Compound & Space group & Theory & Remark & Energy of mixing ΔE$_{mix}$ (reference states: Cs$_2$TeCl$_4$I$_2$ and K$_2$TeCl$_4$I$_2$, both in space group I4/mmm) [meV per atom] \\
\hline
Cs$_3$KTe$_2$Cl$_8$I$_4$ & P$\bar{4}$m2 & SevenNet-l3i5 (machine-learned potential) & doubtful: the cell and its end members may not have kept one structure & 2.025 \\
CsKTeCl4I2 & I-4m2 & SevenNet-l3i5 (machine-learned potential) & - & 4.033 \\